{"compound": "InGaZnO4 (amorphous, low density, 4.75 g/cm³)", "system": "O atom (bonded to 3 In at 2.05 to 2.15 Å), defect-free, quenched sample 6", "method": "LAK on r2SCAN geometries", "remark": "such values missed their lab check; a learned potential made the glass", "C_Q(¹⁷O) [MHz]": 4.81}
{"compound": "dried non-crystalline SiO2 with strained, surface-exposed Si and free OH at an areal density of 1.4 nm⁻²", "system": "surface Si atom (bonded to 3 O, and to O of the adsorbate; 3.1 Å below the adsorbate-free surface's top heavy atom) beside reacted MeCHO (inserted into a surface Si-O bond), coverage 0.69 per nm²", "method": "HSE06 ΔSCF on r2SCAN+rVV10 geometries", "remark": "its lab check passed, but had no case like this; one small patch, and a learned potential made the glass; the surface is metastable, as it has a lower form; other products may be lower", "Si 2p3/2 BE (vs. E_vac of the adsorbate-free surface, one-point calibration to experiment) [eV]": 108.74, "XPS chemical shift of Si 2p3/2 from the substrate component [eV]": -0.11}